DFT results

[HSE06+D3] KC2N5H4O6 (P1, No. 1): calculated Eg^dir = 4.042 eV